Calculated properties

Task: estimate the r²SCAN result for the (001) surface of La2NiIrO6 (P21/c) (ending in La2O2 over 2 O).
Answer: work function 2.5 eV

Q: What does r²SCAN give for the (1 1 0) HoFe4Al8 surface (I4/mmm) (2 Al termination above 2 Al and 2 Fe)?
A: The work function is 4.0 eV.

Q: What does r²SCAN give for a random alloy of RhIn1−xMnx (x = 0.75) (Pm-3m)?
A: The mean nearest neighbour distances (Rh–In) is 2.71 Å and the mean nearest neighbour distances (Rh–Mn) is 2.66 Å.

Q: What does r²SCAN give for the (1 1 0) NiCo5S8 surface (F-43m) (half a layer of S termination above half a layer of Co, half a layer of S and NiCo3S4)?
A: The outer atoms move out from slab middle (S) is -0.08 Å.

Task: estimate the r2SCAN with HSE06 band edges result for V on Cu's site in Cu2HgSiSe2S2 (Fmm2) (remark: further charges may be stable).
Answer: transition level above valence band (+2/+1) 0.61 eV and transition level below conduction band (+2/+1) 0.71 eV

Q: What does DD-RSH-CAM give for the S_i defect in zincblende MgS?
A: The transition level above valence band (+3/+2) is 0.24 eV, the transition level below conduction band (+3/+2) is 5.36 eV, the transition level above valence band (+2/0) is 1.56 eV, the transition level below conduction band (+2/0) is 4.04 eV, the transition level above valence band (0/-2) is 4.61 eV and the transition level below conduction band (0/-2) is 0.99 eV.

Q: What does r2SCAN on a learned potential's paths give for V_Cu migration in triclinic CuWO4 (P-1) (ion charge: 2, path: the easiest that leads in all three directions)?
A: The migration barrier in all three directions is 1.77 eV.

Task: estimate the HSE result for Au_i diffusion in wurtzite GaN (+1 charge state).
Answer: migration barrier (within the (0 0 1) plane) 1.11 eV

Task: estimate the r²SCAN result for the (1 1 0) Ti8GaC4 surface (I4/m) (half a layer of Ga termination above Ti).
Answer: work function 3.4 eV

Q: What does r²SCAN give for the (11-20) GdScO3 surface (P6_3/mmc) (GdScO3 termination above GdScO3, from the bulk band edges)?
A: The ionization energy is 5.1 eV.

Q: What does DD-RSH-CAM give for the As_S defect in CdIn4As4S (R3m)?
A: The transition level above valence band (0/-1) is 0.04 eV and the transition level below conduction band (0/-1) is 0.52 eV.

Q: What does r2SCAN+rVV10 with HSE06 band edges give for the Si_Al defect in GaAlSb2 (R3m)?
A: The transition level above valence band (+1/0) is 1.04 eV and the transition level below conduction band (+1/0) is 0.01 eV.